Computed values

orthorhombic antipolar HfO2 (space group No. 61, Pbca) containing aluminum on 9.38% and phosphorus on 9.38% of its cation sites, stress-free, one quasi-random Hf26Al3P3O64 cell by r2SCAN+rVV10 -> effective coordination number (ECN) of O 2.8, mean bond length around O 1.993 angstrom
CH2(ads) on F-precovered Ru(0001) with an F areal density of 11.8 × 10^14 cm⁻², 1.02 nm² cell by r2SCAN+rVV10//rev-vdW-DF2 (remark: the same calculation in rev-vdW-DF2 missed its lab check on clean surfaces) -> reaction energy of formation from gaseous CH4 and gaseous H2 1.42 eV, adsorption energy difference from the bare surface (positive if weaker) 1.05 eV
cubic tantalum monocarbide (TaC) (space group Fm-3m, No. 225), vacancy-mediated migration of Ga, on C's site, paired with a vacancy of C, rich limits set by the pure elements or spontaneous vacancies, ignoring other compounds by DFT (r2SCAN) (remark: this method missed its lab check; diffusion in real samples may be far faster) -> activation energy of diffusion with equilibrium vacancies, Ta-rich 3.31 eV, activation energy of diffusion with equilibrium vacancies, C-rich 3.94 eV
ordered Hf0.5Zr0.5O2 (space group Pc, No. 7), S_O, polar orthorhombic phase, Hf and Zr in alternate (001) planes, charge 0, at a 3-fold site of O, C1 symmetry by DFT (r2SCAN) -> mean S–Hf distance (defect S to 2 Hf neighbours) 2.374 angstrom, total spin moment m_spin 0 Bohr magnetons
amorphous HfO2 with 6.7 OH per nm², then modified (added HCl: 0.8 per nm²), recoil ejection of Cl from the surface, kick along the outward normal to the Cl atom, which has 1 Cl-Hf bond to the surface and lies 1.27 Å below the highest atom, 1.19 nm² cell at 0 K, one trajectory after a recoil of 6.928 eV by r2SCAN molecular dynamics (remark: a learned potential made the glass) -> net upward shift of the chlorine atom 67.2 fs into the trajectory 3.51 angstrom
the reaction Rh(cyclo[CH2CH2CHCHCH2CHCHCH])(Cp)* → Rh(Cp)* + cyclo[CH2CH2CHCHCH2CHCHCH]* on Rh(211) by RPBE//rev-vdW-DF2 (remark: an adsorbate's ring lies on the surface, and has nearly left its metal) -> intrinsic activation energy of the surface step, from the adsorbed reactant 0.16 eV
bare RuAl(110), ordered monolayer of the alkyne C12H5F17 (R-C≡CH → RCC* + ½ H2, R = 1H,1H,2H,2H-perfluorodecyl) by r2SCAN+rVV10 on rev-vdW-DF2 geometries (remark: this kind of calculation missed its lab check; r2SCAN+rVV10's magnetism here may be an artefact) -> packing density with the lowest energy per molecule among 2.28, 2.66 and 3.19 2.66 molecules/nm²
InGaZnO4 quenched into the amorphous state at 3 K ps⁻¹, Zn atom (with a share of the trapped electrons; neighbours O at 1.96, 2.07 and 2.16 Å; nearest metal Ga at 2.42 Å; 1.78 Å from the defect) at an O vacancy with one H 2.2 Å away (charge -1; as H on metal; the missing O was bonded to 1 In, 1 Ga and 2 Zn; the metals nearest to the vacant site are Ga at 1.7 Å, Zn at 1.8 Å, Zn at 2.3 Å, In at 2.4 Å and Zn at 2.9 Å) by DFT (r2SCAN) (remark: such values missed their lab check; a learned potential made the glass; metals trap two of the electrons, and in HSE06 such forms are almost never as stable as charge +1) -> ⁶⁷Zn quadrupole coupling C_Q (eQV_zz/h) 23.3 MHz, asymmetry parameter of the nuclear quadrupole interaction 0.69
the reaction CH3O* → HCHO* + H* on Al-terminated D023-ZrAl3(110) by r2SCAN+rVV10//rev-vdW-DF2 (remark: the same calculation in rev-vdW-DF2 missed its lab check) -> intrinsic activation energy of the surface step, from the adsorbed reactant 2.09 eV
polar orthorhombic HfO2 (space group Pca2_1) with 9.38% of the cations replaced by Y and 9.38% by V, stress-free, one quasi-random Hf26Y3V3O64 cell by r2SCAN+rVV10 -> effective coordination number (ECN) of Y 6.6, mean bond length around Y 2.262 angstrom, effective coordination number (ECN) of Hf 6.3, mean bond length around Hf 2.115 angstrom, effective coordination number (ECN) of V 4.7, mean bond length around V 1.835 angstrom
Sb at the coincidence interface of Mo(110) with TiN(001), one solute atom per 0.84 nm², matched at 12:10 surface cells, rotated by 26.2°, TiN strained by -1.9% and -4.1% by RPBE (remark: not checked against measurements; an idealized interface, with no sites tried inside the TiN) -> impurity segregation energy from substitutional solution in bulk molybdenum, energetically most favourable site (negative if bound) -0.81 eV
gaseous MoO2MeCl, name: chloro(methyl)dioxomolybdenum by binary-encounter-Bethe (BEB) theory on G0W0 levels//ωB97X-D3(BJ) (remark: not checked against measurements) -> total electron ionization cross section at 12 eV 0.0505 Å², total electron ionization cross section at 15 eV 1.18 Å², total electron ionization cross section at 20 eV 4.27 Å², total electron ionization cross section at 30 eV 8.60 Å², total electron ionization cross section at 50 eV 12.4 Å², total electron ionization cross section at 70 eV 13.5 Å²
the Ti adatom on Si/Ti-terminated C54 TiSi2(100), ideal cut, with a the shortest axis and c the longest by DFT (r2SCAN) (remark: this method missed its lab check on pure metals' adatoms; a lower path may exist; may depend on the cell's size; may not be converged with the cell's size; uses lower magnetic states in which it wasn't relaxed; this ideal face wouldn't be stable in equilibrium; the path runs obliquely to this direction) -> migration barrier along [0-11] 2.07 eV, saddle-point energy for migration along [0-11] relative to the path's lowest metastable state 0.71 eV
a-GaZnO (Ga:Zn = 1:1), O atom (bonded to 3 Ga at 1.83 to 1.89 Å), defect-free, quenched sample 7 by HSE06 on r2SCAN geometries (remark: such values missed their lab check; a learned potential made the glass) -> ¹⁷O quadrupole coupling C_Q (eQV_zz/h) 5.20 MHz
a regular Si-O bond near the interface of HfO2/nitrided SiO2 on Si(001), 1.4 Å into the amorphous SiO2 from interface 2, the first interface of SiO2 with HfO2, total charge 0, reaction: among the atoms of Si-O + a free H atom, a step that breaks Hf-O and Hf-O and forms Hf-O, Hf-O, Hf-O and O-H by HISS (remark: one path at one site in one model; a more direct path may be much lower; the path may cross electronic states; may include a change elsewhere in the stack; not checked against measurements) -> ETS − E(neutral site) − E(free H atom) 1.18 eV
a-InZnO (In:Zn = 1:3), O atom (bonded to 1 In and 3 Zn; 2.83 Å from the defect) at an O vacancy holding one H (charge +1; as H on metal; the missing O was bonded to 2 In and 2 Zn; nearest metals Zn at 1.9 Å, Zn at 2.2 Å, In at 2.4 Å, In at 2.4 Å and Zn at 3.1 Å) by HSE06 on r2SCAN geometries (remark: such values missed their lab check; a learned potential made the glass) -> ¹⁷O quadrupole coupling C_Q (eQV_zz/h) 1.91 MHz